Calculated properties

PBEsol ΔSCF on r2SCAN+rVV10 geometries predicts that an O atom (bonded to C and Si, and to Ta of the surface; O-C 1.44 Å, O-Si 1.70 Å, O-surface Ta 2.23 Å) of intact adsorbed Si(OEt)4 on bare cubic TaN(100), distorted (coverage 0.65 per nm²) (remark: its lab check passed, but had no case like this; the thin slab distorts; the surface is metastable, as it has a lower form; the slab is probably too thin, so it may be 0.4 eV off; the hole is probably overscreened in this small cell) has an O 1s binding energy (referenced to the Fermi level, calibrated to one measured line) of 533.90 eV.

RPBE ΔSCF on r2SCAN+rVV10 geometries gives an O atom (bonded to C, and to Ru of the surface; one of 3 alike) of intact adsorbed Cr(CO)6 on uncovered (0001) face of ruthenium (coverage 0.99 per nm²) (remark: its lab check passed, but had no case like this; at best metastable, as a reacted form is lower) an O 1s binding energy (referenced to the Fermi level, calibrated to one measured line) of 530.84 eV.

HSE06 ΔSCF on r2SCAN+rVV10 geometries gives a surface O atom (bonded to 2 Hf, and to Si of the adsorbate; 0.1 Å above the adsorbate-free surface's top heavy atom) beside reacted SiHMe3 (split into C3H9Si (on Hf and O) and H (on Hf)) on clean monoclinic HfO2(001) surface (coverage 0.95 per nm²) (remark: its lab check passed, but had no case like this; the surface is metastable, as it has a lower form; other products may be lower) an O 1s core-level binding energy (CLBE, from the surface's pre-adsorption vacuum level, aligned to one measured peak) of 536.96 eV and a binding energy offset of the oxygen 1s photoemission peak from the substrate's own peak of 0.91 eV.

PBEsol ΔSCF on r2SCAN+rVV10 geometries gives a surface O atom (bonded to H and Zr, and to Hf of the adsorbate; 0.9 Å above the adsorbate-free surface's top heavy atom) beside intact adsorbed Hf(OMe)4 on OH-terminated m-ZrO2(-111) (4.5 bridging OH nm⁻²) (coverage 0.75 per nm²) (remark: its lab check passed, but had no case like this; a bond of the surface opens) an O 1s core-level binding energy (CLBE, from the surface's pre-adsorption vacuum level, aligned to one measured peak) of 536.33 eV and a binding energy offset of the oxygen 1s photoemission peak from the substrate's own peak of 1.50 eV.